gas-phase formation of WH$_4$(O) and AlH$_2$Cl from WH$_3$(O)Cl and AlH$_3$ via ligand exchange; collision-limit rate theory on CCSD(T)//ωB97X-D3(BJ) (remark: not checked against measurements; no saddle was found, and the real rate may be far lower; the pair may be trapped as a complex); log10 of an upper bound on the high-pressure-limit rate coefficient in cm³ molecule⁻¹ s⁻¹ at 100 °C -13.4; log10 of an upper bound on the high-pressure-limit rate coefficient in cm³ molecule⁻¹ s⁻¹ at 200 °C -12.3; log10 of an upper bound on the high-pressure-limit rate coefficient in cm³ molecule⁻¹ s⁻¹ at 300 °C -11.6; log10 of an upper bound on the high-pressure-limit rate coefficient in cm³ molecule⁻¹ s⁻¹ at 400 °C -11.1